{"formula": "pristine (111) facet of Ni", "case": "ordered monolayer of the phosphonic acid C12H27O3P (R-PO(OH)2 → RPO3* + H2, R = dodecyl)", "xc": "r2SCAN+rVV10 on rev-vdW-DF2 geometries", "remark": "this kind of calculation missed its lab check", "packing density with the lowest energy per molecule (out of 3.21, 3.85 and 4.81) [molecules/nm²]": 4.81}
{"formula": "conversion of adsorbed CH2C(C)C(CH3)CO and adsorbed oxygen into adsorbed CHC(C)C(CH3)CO and adsorbed OH on Ru(10-15)", "xc": "harmonic transition-state theory on rev-vdW-DF2", "remark": "this method missed its lab check on barriers; the barrier may be far too high, as the path may not begin at the reactant's lowest pose", "log10 of the forward rate constant in s⁻¹ (200 °C, per site at unit coverages)": -6.2, "log10 of the forward rate constant in s⁻¹ (300 °C, per site at unit coverages)": -2.9, "log10 of the forward rate constant in s⁻¹ (400 °C, per site at unit coverages)": -0.5, "log10 of the backward rate constant in s⁻¹ (300 °C, per site at unit coverages)": 1.0}
{"formula": "bare α-Al2O3(1-102)", "case": "ordered monolayer of the phosphonic acid C10H6F17O3P (R-PO(OH)2 → RPO3H* + H*, R = 1H,1H,2H,2H-perfluorodecyl, H* on a surface anion), 2.05 molecules per nm², 1 per cell", "xc": "r2SCAN+rVV10 on rev-vdW-DF2 geometries", "remark": "not checked against measurements", "reaction energy per molecule (from the uncoated surface and the gas, negative if favourable) [eV]": -5.05}
{"formula": "O diffusion along the coincidence interface of Ir(111) with TiN(001)", "case": "periodic interface cell with 16:11 surface cells, 4.3° between the lattices, TiN strain 3.6% × 0.3%", "xc": "DFT-PBEsol", "remark": "the same calculation in r2SCAN missed its lab check; an idealized interface", "migration barrier of the interstitial O (along [-101]) [eV]": 1.56, "migration barrier of the interstitial O (along [1-21]) [eV]": 1.56}
{"formula": "the reaction cyclo[C(CH2CH3)CH2CH2CHCH]* → EtCpH* + H* on Rh(100)", "case": "EtCpH: 1-ethylcyclopentadiene", "xc": "harmonic transition-state theory on r2SCAN+rVV10//rev-vdW-DF2", "remark": "the same calculation in rev-vdW-DF2 missed its lab check on barriers", "log10 of the forward rate constant in s⁻¹ (200 °C)": 12.7, "log10 of the forward rate constant in s⁻¹ (300 °C)": 12.7, "log10 of the forward rate constant in s⁻¹ (400 °C)": 12.7, "log10 of the backward rate constant in s⁻¹ (300 °C, per site at unit coverages)": 7.2}
{"formula": "the reaction Mo((CH3)3CN)2(N(CH3)2)2* → Mo((CH3)3CN)2(N(CH3)2)* + N(CH3)2* on Si-terminated tetragonal MoSi2(112) precovered with 1.8 (CH3)3CN per nm²", "case": "1.65 nm² cell", "xc": "rev-vdW-DF2", "remark": "this method missed its lab check on clean surfaces' barriers; the barrier may be far too high, as the path may not begin at the reactant's lowest pose; the surface itself rearranges; the layer rearranges into a higher form than its reference, and a lower one may exist; the clean surface was searched harder than the layer", "energy of the transition state less that on the clean surface, both relative to the gas [eV]": 2.24}
{"formula": "amorphous indium gallium zinc oxide with an atomic ratio of In:Ga:Zn = 1:3:2", "case": "Ga atom (bonded to 4 O at 1.85 to 1.87 Å), quenched, defect-free, sample ID 8", "xc": "LAK on r2SCAN geometries", "remark": "such values missed their lab check; a learned potential made the glass", "quadrupole coupling C_Q of ⁷¹Ga [MHz]": -10.9}
{"formula": "zinc substituting for hafnium near the interface of amorphous HfO2 on amorphous In3GaZn2O8", "case": "0.9 Å inside a-HfO2 from interface #2, 8 oxygen neighbours, Fermi level at the amorphous In3GaZn2O8 VBM, relative to bulk hcp Zn and hcp Hf", "xc": "DFT-r2SCAN", "remark": "one site in one model; not checked against measurements", "formation energy (charge -1) [eV]": 10.09, "formation energy (charge -2) [eV]": 10.72}
{"formula": "Mo3Al", "sg": "No. 223", "case": "solute Si atoms, rich limits from the elemental reference phases or the onset of spontaneous vacancy formation, neglecting secondary compound phases", "xc": "RPBE on r2SCAN geometries", "remark": "the same calculation in r2SCAN missed its lab check; this route is in doubt", "equilibrium activation energy of diffusion by Mo vacancies, from its most stable site (Mo-rich) [eV]": 6.74, "equilibrium activation energy of diffusion by Mo vacancies, from its most stable site (Al-rich) [eV]": 5.20}
{"formula": "amorphous In-Ga oxide (In:Ga = 1:5)", "case": "O atom (bonded to 1 In and 2 Ga; 3.99 Å from the defect) at interstitial H (charge -1; as a hydroxyl; nearest metals Ga at 2.6 Å, Ga at 2.7 Å, Ga at 2.8 Å, Ga at 2.9 Å and Ga at 3.0 Å)", "xc": "LAK on r2SCAN geometries", "remark": "such values missed their lab check; a learned potential made the glass; metals trap two of the electrons, and in HSE06 such forms are almost never as stable as charge +1; includes a lasting rearrangement of the glass", "quadrupole coupling C_Q of ¹⁷O [MHz]": 4.75}
{"formula": "gaseous ZnCl(OSiH3)", "case": "name: chloro(siloxo)zinc", "xc": "binary-encounter-Bethe (BEB) theory on Hartree-Fock orbitals with an ωB97M-V threshold", "remark": "this method missed its lab check", "peak total electron-impact ionization cross section [Å²]": 11.0}
{"formula": "interstitial O atom at the asymmetric Σ75 interface joining (3 -4 0) and (2 -11 10) faces of fcc Ir grains, 52.2° misorientation", "case": "MLIP stability rank 120/132 (rank 1 most stable), solute coverage 0.9 atoms/nm²", "xc": "r2SCAN + Landauer transport", "remark": "this method missed its lab check on pure metals' clean boundaries", "specific resistance added to the clean boundary's [fΩ m²]": 0.057, "specific resistance [fΩ m²]": 0.644, "mean electron reflection probability (incident from the (3 -4 0) grain) [%]": 56.9, "mean electron reflection probability (incident from the (2 -11 10) grain) [%]": 56.3, "Landauer conductance per area [×10¹⁵ S/m²]": 0.8788}
{"formula": "amorphous Si:H at 10 at.% H concentration (cell composition H12Si108)", "case": "reaction Si-Si + H2S → Si-SH + H-Si of one molecule with one Si-Si bond, at one 2.35 Å bond selected for its low-energy transition state, attacked Si coordinated to 4 Si, leaving Si to 4 Si at 99°, 104° and 119° to that bond", "xc": "rev-vdW-DF2 on r2SCAN+rVV10 geometries", "remark": "barely checked against measurements; a learned potential made the glass; probably about 0.2 eV too low, to judge by coupled cluster on molecules; the highest of 2 saddles", "activation barrier (from the molecule's lowest state beside the bond) [eV]": 0.65}
{"formula": "HfSiO4 (hafnium orthosilicate)", "sg": "No. 141", "case": "silicon–silicon complex (Si_{Hf}–Si_{Hf}), charge +3, C1 symmetry, local vibrational mode: the 3rd highest of 4 found about its light atoms, in a phonon gap", "xc": "DFT-r2SCAN", "remark": "its lab check passed, but had no case like this; further local modes may be missing", "harmonic wavenumber [cm-1]": 743, "harmonic wavenumber (³⁰Si in place of ²⁸Si at both of the defect's Si) [cm-1]": 738}
{"formula": "a-SiO2 with a free-OH surface coverage of 1.4 groups/nm²", "case": "etch step (*O)3Si(OH) + HCl(g) → (*O)2SiCl(OH) + *OH (HCl breaking the Si-O back bond), Si center with Si-O distances of 1.62, 1.63, 1.65 and 1.66 Å before reaction, 1.66 Å bond cleaved, 1.45 nm² simulation cell", "xc": "r2SCAN+rVV10", "remark": "one patch of a glass that a learned potential made; one site of one small amorphous model; the surface is metastable, as it has a lower form", "change in the cell's outward dipole (with the products adsorbed, from the surface before the step) [e Å]": 0.03}
{"formula": "oxidative attack of aqueous H2O2, accompanied by the F⁻ ion, on the Si–Ge bond of the SiGe model cluster SiH(OH)2-GeH3", "case": "+3 explicit H2O, [preassociated etchant] = 1 M, stepwise oxidation", "xc": "r2SCAN-D4/SMD//B3LYP-D4", "remark": "this method missed its lab check", "Gibbs energy of the reactant complex relative to the separated reactants (25 °C) [kJ/mol]": 0.0, "Gibbs energy of the first transition state relative to the separated reactants (Si-F forms, 25 °C) [kJ/mol]": 32.3, "Gibbs energy of the first intermediate relative to the separated reactants (adduct, 25 °C) [kJ/mol]": 21.7, "Gibbs energy of the second intermediate relative to the separated reactants (with the bond broken and a new group on the center, 25 °C) [kJ/mol]": -12.2, "Gibbs energy of the third transition state relative to the separated reactants (Ge-O forms, O-O breaks and 2 H transfers, 25 °C) [kJ/mol]": 9.5, "Gibbs energy of the product complex relative to the separated reactants (25 °C) [kJ/mol]": -463.4}